{"formula": "(111)B-oriented InAs with a clean 2×2 surface", "case": "neutral Si atom on In's site, surface supercell of 1.92 nm²", "xc": "HSE06-D3(BJ)//r2SCAN+rVV10", "remark": "r2SCAN+rVV10 missed its lab check", "ΔE_seg from layer 6 to layer 2, negative when the atom prefers layer 2 [eV]": -0.39, "E_seg(6→4), negative = favourable [eV]": 0.14}
{"formula": "AlN (000-1) surface, H-covered", "case": "neutral Sc atom on Al's site, H on three of every four top atoms, 1.00 nm² cell", "xc": "rev-vdW-DF2//r2SCAN+rVV10", "remark": "r2SCAN+rVV10 missed its lab check", "segregation energy from the sixth atomic layer to the second atomic layer (negative if favourable) [eV]": 0.03, "segregation energy from the sixth atomic layer to the fourth atomic layer (negative if favourable) [eV]": -0.19}
{"formula": "clean AlSb(110)", "case": "neutral Si atom on Al's site, 1.61 nm² cell", "xc": "RPBE//r2SCAN+rVV10", "remark": "r2SCAN+rVV10 missed its lab check; its electronic state is in doubt", "ΔE_seg from layer 6 to layer 2, negative when the atom prefers layer 2 [eV]": -0.32}